- Ru(CH3NC(CH3)NCH2)* on Al/Ru-terminated RuAl(110): optB88-vdW//rev-vdW-DF2 (remark: the same calculation in rev-vdW-DF2 missed its lab check) formation energy relative to Ru(s), CH4(g), NH3(g) and H2(g) 4.35 eV
- interstitial O in amorphous InGaZnO4 of low density (5.53 g/cm³), at a site where it rests at charge 0 as a peroxide ion, with O bonded to Zn at 1.89 Å, In at 2.10 Å, and O bonded to Ga at 1.88 Å, Zn at 2.13 Å, Fermi level at the conduction band minimum, against ½O2: DD-PBE0 (remark: a learned potential made the glass; not checked against measurements, and a related check on crystals missed; a single hole may be bound too weakly; one site in one model) defect formation energy, q = -1 -0.19 eV
- HfO2-covered Si(001), O atom (bonded to 2 Si at 1.66 to 1.67 Å with an angle of 142°; 1.7 Å from the defect's centre; 0.1 Å into the amorphous HfO2 from the interface) at a Si dangling bond (backed by two Si and one O) (charge 0; spin moment 1 μB; 0.5 Å into the Si from the interface) in a stack: PBEsol ΔSCF on HSE06 geometries (remark: atoms' shifts narrowly missed their lab check; one small model of the interface; the mean of any spin-split line) O 1s core-level shift relative to the same atom in the defect-free structure -0.09 eV
- SiO2/4H-SiC(11-20), C atom (bonded to 1 H at 1.09 Å and 3 Si at 1.86 to 1.87 Å; bonded to the added H; 0.7 Å into the 4H-SiC from the interface) at a Si vacancy with added 2 H (charge 0; 2.1 Å into the 4H-SiC from the interface) in a stack: r²SCAN ΔSCF on HSE06 geometries (remark: atoms' shifts narrowly missed their lab check; one small model of the interface) C 1s core-level shift relative to the same atom in the defect-free structure 0.11 eV
- amorphous InGaZnO_x (In/Ga/Zn molar ratio 1/3/2), Ga atom (neighbours O at 1.89, 1.90, 1.92, 2.04 and 2.08 Å; nearest metal Ga at 2.88 Å; 5.21 Å from the defect) at an O vacancy holding one H (charge 0; as H on metal; the missing O was bonded to 1 In and 2 Ga; nearest metals Ga at 1.7 Å, In at 2.2 Å, Ga at 2.8 Å, Ga at 2.8 Å and Ga at 3.3 Å): LAK on r²SCAN geometries (remark: a learned potential made the glass; this form is never the stable one in HSE06) s-orbital spin population in the atom's PAW sphere 0.002 electrons, n_p↑ − n_p↓ within the atomic PAW sphere 0.004 electrons, d-projected spin population within the atomic PAW sphere 0.006 electrons
- amorphous In-Ga oxide (In:Ga = 1:1), O atom (of a hydroxyl; neighbours Ga at 1.98 Å (which has 5 O), In at 2.03 Å (4 O); H at 0.990 Å; 0.99 Å from the defect) at interstitial H (charge +1; as a hydroxyl; nearest metals In at 2.4 Å, Ga at 2.4 Å, Ga at 2.5 Å, In at 2.6 Å and In at 3.8 Å), 1 eV broadening, energy scale calibrated to ZnO's measured peak: LAK with a full core hole on r²SCAN geometries (remark: such values missed their lab check; a learned potential made the glass) O K-edge absorption threshold (taken at a cross-section of 0.25 Mb) 532.39 eV, center of mass of the O K-edge XAS spectrum between 528 and 548 eV 539.78 eV, oxygen K-edge absorption peak energy (1st of 3 peaks) 538.6 eV, O K-edge absorption peak energy (2nd of 3 peaks) 542.3 eV, E_peak (O K-edge absorption, peak 3 of 3) 544.7 eV
- reaction Zr(MeCp)(CH3)* → Zr(CH3)* + (MeCp)* on Al-terminated D023-ZrAl3(110): RPBE//rev-vdW-DF2 forward activation barrier from the adsorbed reactant 2.31 eV
- reaction 3 MoF5(g) + 6 SiH3CH3(g) → Mo3Si(s) + 5 SiF3CH3(g) + 9 H2(g) + CH3(g): ωB97M(2) with measured sublimation enthalpies and rev-vdW-DF2's formation energy of the solid (remark: the same calculation in ωB97M-V missed its lab check) ΔH(298 K) of reaction -21.81 eV